1. Ru(acac)3-based thermal ALD of ruthenium on ruthenium (0001) with Al(CH<sub>3</sub>)<sub>3</sub> as the reactant gas, doses: 10 Pa for 2 s then 100 Pa for 10 s, with 5 s purges, acac: acetylacetonate: a mean-field microkinetic model on rev-vdW-DF2 (worse than guessing on published processes) (remark: this model missed its lab check; the model has no sink for the precursor's carbon, so any that stays limits growth; no growth of Ru, with solid C favoured; that may be false, as this functional puts deposition too far uphill) net growth per cycle (GPC) of Ru at 200 °C 0.00 atoms/nm²